Simulation summary

crystal	space group	system	experiment	theory	result
orthorhombic chromous chloride (CrCl$_{2}$)	#58	double counting: following, kelvin: 600	-	PBEsol+DMFT at 600 K	proportion of states on the magnetic ions at that gap's poorer edge 77 %
BaFe2O4	Pmna	-	BaFe2O4 (hexagonal, P63/mmc): density = 4.78 g/cm³ (298 K, X-ray)	r2SCAN+U	crystallographic density D$_{x}$ 4.80 g/cc